{"formula": "orthorhombic Cd₂ZnS₃", "sg": "Imm2", "case": "S antisite on the Zn site", "xc": "HSE06", "transition level above valence band (+2/+1) [eV]": 0.25, "transition level below conduction band (+2/+1) [eV]": 2.11, "transition level above valence band (+1/0) [eV]": 0.93, "transition level below conduction band (+1/0) [eV]": 1.43, "transition level above valence band (0/-1) [eV]": 1.85, "transition level below conduction band (0/-1) [eV]": 0.51}